According to HSE06, NbCs₃SeTe₃ (#160) has a computed lowest direct band-gap energy E_dir of 2.125 eV.
According to r2SCAN, ScCdAsS (#160) has a lowest ω_opt(Γ) (< 0 if imaginary) of 41.58 cm⁻¹.